At the r2SCAN+rVV10 level, cubic Pt-Hg-In compound Pt2HgIn3 in Pn-3m, #224 shows a heat of formation of -0.43 eV/atom.
At the r2SCAN with the gap of HSE06, with independent particles level, orthorhombic La13Bi11O24Se12 in Amm2, #38 (gap: HSE06, wavelength: 633, pitch: 285, height: 316) shows a film n at 633 nm of 2.73 and a k_film(633 nm) of 0.00.
According to r2SCAN, of the electrons alone, at long wavelengths, monoclinic Mg2Si5O12 in P2/c, #13 has a refractive index anisotropy (Δn) of 0.013 and an optical index n of 1.605.
At the TASK level, orthorhombic NaLiBaMgP2 in Pmc2_1, #26 shows a calculated VBM–CBM gap of 2.26 eV.